First-principles data

In_1 on clean InP(110) by HSE06+D3(BJ)//r2SCAN+rVV10 (remark: the same calculation in r2SCAN+rVV10 missed its lab check on metal adatoms) => adsorption energy relative to the free atom (negative = bound) -2.115 eV
single molybdenum atom on the (100) face of iridium by PBEsol (remark: the same calculation in r2SCAN+rVV10 missed its lab check on metal adatoms) => adsorption energy relative to the free atom (negative = bound) -6.997 eV
single Cu adatom on a pseudomorphic Cu overlayer one atomic layer thick on W(110) by RPBE (remark: the same calculation in r2SCAN+rVV10 missed its lab check on metal adatoms; the added element's arrangement is assumed) => adsorption energy relative to the free atom (negative = bound) -2.578 eV
single tungsten atom on the (100) face of copper by RPBE (remark: the same calculation in r2SCAN+rVV10 missed its lab check on metal adatoms; functionals disagree on its spin) => adsorption energy relative to the free atom (negative = bound) -2.975 eV
Ru_1 on clean AlN(10-10) by rev-vdW-DF2 (remark: the same calculation in r2SCAN+rVV10 missed its lab check on metal adatoms; functionals disagree on its spin) => adsorption energy relative to the free atom (negative = bound) -3.567 eV
isolated Ru adatom on 2 ML of pseudomorphic Pd on Mo(110) by r2SCAN+rVV10 (remark: this method missed its lab check on metal adatoms; the adatom is metastable, as it's lower once it enters or rearranges the surface; the adatom is partly embedded, or the surface buckles under it; probably depends on the cell's size; the added element's arrangement is assumed) => adsorption energy relative to the free atom (negative = bound) -4.520 eV
a single Ru adatom on Rh(111) with a quarter monolayer of C by PBEsol (remark: the same calculation in r2SCAN+rVV10 missed its lab check on metal adatoms; the adatom is metastable, as it's lower once it enters or rearranges the surface; the added element's arrangement is assumed) => adsorption energy relative to the free atom (negative = bound) -8.290 eV
isolated Co adatom on Cl-terminated Si(100)-(2×1) (one Cl per dimer atom) by PBEsol (remark: the same calculation in r2SCAN+rVV10 missed its lab check on metal adatoms; it lies within the top layers, so is no ordinary adatom; functionals disagree on its spin) => adsorption energy relative to the free atom (negative = bound) -5.074 eV
As_1 on clean InAs(110) by r2SCAN+rVV10 (remark: not checked against measurements) => adsorption energy relative to the free atom (negative = bound) -1.947 eV
single W adatom on a pseudomorphic W overlayer one atomic layer thick on Ru(0001) by PBEsol (remark: the same calculation in r2SCAN+rVV10 missed its lab check on metal adatoms; the added element's arrangement is assumed) => adsorption energy relative to the free atom (negative = bound) -7.682 eV
P_1 on clean TiN(100) by RPBE (remark: not checked against measurements) => adsorption energy relative to the free atom (negative = bound) -3.058 eV
adsorbed O monomer on clean W2N(001) in the tetragonal β-Mo2N-type phase by RPBE (remark: not checked against measurements; the surface is metastable, as it has a lower form) => adsorption energy relative to the free atom (negative = bound) -6.260 eV
Mo adatom on single-layer 1T-HfS2 by rev-vdW-DF2 (remark: the same calculation in r2SCAN+rVV10 missed its lab check on metal adatoms) => adsorption energy relative to the free atom (negative = bound) -4.084 eV
isolated Co adatom on Co(0001) with 0.25 ML of Sn substituted into the surface layer by r2SCAN+rVV10 (remark: this method missed its lab check on metal adatoms; the added element's arrangement is assumed) => adsorption energy relative to the free atom (negative = bound) -3.658 eV
Ru/Ti(0001) (single adatom, 3% biaxial compression) by RPBE (remark: the same calculation in r2SCAN+rVV10 missed its lab check on metal adatoms; the clean slab's structure differs between functionals) => adsorption energy relative to the free atom (negative = bound) -6.416 eV
single cobalt adatom on the bare NiSi(010) surface indexed in the Pnma setting with b as the smallest lattice parameter by rev-vdW-DF2 (remark: the same calculation in r2SCAN+rVV10 missed its lab check on metal adatoms; functionals disagree on its spin; the thin slab distorts; the surface is metastable, as it has a lower form) => adsorption energy relative to the free atom (negative = bound) -5.438 eV
a single Mo adatom on monolayer WS2 by rev-vdW-DF2 (remark: the same calculation in r2SCAN+rVV10 missed its lab check on metal adatoms; functionals disagree on its spin) => adsorption energy relative to the free atom (negative = bound) -1.223 eV
single titanium atom on the (110) face of tantalum by PBEsol (remark: the same calculation in r2SCAN+rVV10 missed its lab check on metal adatoms; functionals disagree on its spin) => adsorption energy relative to the free atom (negative = bound) -5.383 eV
a single Mo adatom on Al(111) by RPBE (remark: the same calculation in r2SCAN+rVV10 missed its lab check on metal adatoms; a lower site may have been missed; functionals disagree on its spin) => adsorption energy relative to the free atom (negative = bound) -2.657 eV
single Ru adatom on one layer of pseudomorphic Ag on Pt(111) by PBEsol (remark: the same calculation in r2SCAN+rVV10 missed its lab check on metal adatoms; the added element's arrangement is assumed) => adsorption energy relative to the free atom (negative = bound) -3.231 eV
a single Cu adatom on monolayer MoS2 by HSE06+D3(BJ)//r2SCAN+rVV10 (remark: the same calculation in r2SCAN+rVV10 missed its lab check on metal adatoms) => adsorption energy relative to the free atom (negative = bound) -1.463 eV